Computed values

DFT-LDA run on AlCl3 [R-3, #148], neutral Cl vacancy defect (Vac_Cl), 32-atom simulation cell finished: net spin magnetic moment per cell = 0.999 μ_B, largest local spin magnetic moment μ_spin = 0.087 μ_B
OFR2 run on TiBaAs2O8 [P-3, #147], neutral As vacancy defect (Vac_As), 36-atom simulation cell finished: net spin magnetic moment per cell = 1 μ_B, largest local spin magnetic moment μ_spin = 0.349 μ_B
DFT-LDA run on Tl5F3Br2 [C2/m, #12], S at the Br position (S_Br), 16.7% S doping (remark: doubtful: the moment doesn't fit the electron count, so bands are partly filled on this k-mesh) finished: net spin magnetic moment per cell = 0.656 μ_B, largest local spin magnetic moment μ_spin = 0.149 μ_B
rVV10 run on Bi3SbS3Te3 [Cm], P substituting for S (next to 3 Bi), 1 in 9 (remark: doubtful) finished: net spin magnetic moment per cell = 0.451 μ_B, largest local spin magnetic moment μ_spin = 0.048 μ_B
PBE0 run on Al3NP2 [P63mc, #186], neutral Al vacancy defect (Vac_Al) (next to 4 P), 48-atom simulation cell (remark: doubtful) finished: net spin magnetic moment per cell = 0.500 μ_B, largest local spin magnetic moment μ_spin = 0.053 μ_B
LDA+U run on tetragonal zircon VBiO4 [I41/amd, #141], Re at the Bi position (Re_Bi), 1 in every 6 substituted finished: net spin magnetic moment per cell = 2 μ_B, largest local spin magnetic moment μ_spin = 1.346 μ_B
AK13 run on Zn5Cd2MgO8 [Pm, #6], neutral Zn vacancy defect (Vac_Zn) (site 3 of 5), 32-atom simulation cell (remark: doubtful: the moment doesn't fit the electron count, so bands are partly filled on this k-mesh) finished: net spin magnetic moment per cell = 1.606 μ_B, largest local spin magnetic moment μ_spin = 0.467 μ_B
TASK run on V2SrBa2O8 [R-3m, #166], neutral native Sr interstitial (Sr_i), 26-atom simulation cell finished: net spin magnetic moment per cell = 2 μ_B, largest local spin magnetic moment μ_spin = 1.031 μ_B
PBEsol+D3(BJ) run on SiO2 [I-42d], Cd substituting for Si, 1 in 16 finished: net spin magnetic moment per cell = 2 μ_B, largest local spin magnetic moment μ_spin = 0.338 μ_B
r²SCAN run on Sn2GaFe3 [P6/mmm, #191], neutral antisite Ga on the Fe sublattice (Ga_Fe), 36-atom simulation cell (remark: doubtful) finished: net spin magnetic moment per cell = 3.066 μ_B
r²SCAN run on ZnTe [F-43m, #216], P at the Zn position (P_Zn), 1 in every 16 substituted finished: net spin magnetic moment per cell = 1 μ_B, largest local spin magnetic moment μ_spin = 0.435 μ_B
vdW-DF-C09 run on Mn2InBiO6 [R3, #146], Sn at the Bi position (Sn_Bi), 1 in every 4 substituted finished: net spin magnetic moment per cell = 33 μ_B, largest local spin magnetic moment μ_spin = 4.104 μ_B
DD-r²SCANH run on cubic In2Ge2O7, Ca at the In position (Ca_In), 1 in every 8 substituted finished: net spin magnetic moment per cell = 1 μ_B
DFT-LDA run on Al5InP6 [C222, #21], neutral Al vacancy defect (Vac_Al) (site 3 of 3), 24-atom simulation cell (remark: doubtful: the moment doesn't fit the electron count, so bands are partly filled on this k-mesh) finished: net spin magnetic moment per cell = 0.785 μ_B, largest local spin magnetic moment μ_spin = 0.225 μ_B
HSE03 run on 1T-VSe2 [P-3m1], Pb substituting for V, 11.1% Pb finished: net spin magnetic moment per cell = 9.733 μ_B, largest local spin magnetic moment μ_spin = 1.992 μ_B
GGA-PBEsol run on AgCs2As [Cmcm, #63], neutral Cs vacancy defect (Vac_Cs), 32-atom simulation cell (remark: doubtful) finished: net spin magnetic moment per cell = 0.213 μ_B, largest local spin magnetic moment μ_spin = 0.030 μ_B